Computed values

monoclinic hafnium(IV) oxide (No. 14), (V_O + Si_Hf) complex, charge -1, spin 1/2, on the O site with 3 Hf at a mean 2.08 Å, about C1 symmetry, nucleus: Hf with 6 O at 2.02 to 2.20 Å, 3.42 Å from the atom with the most spin by r2SCAN on HSE06 geometries (remark: the isotropic part lacks core polarization) => A_iso(¹⁷⁷Hf) 26.1 MHz, ¹⁷⁷Hf anisotropic hyperfine parameter b (A∥ = a + 2b) 1.97 MHz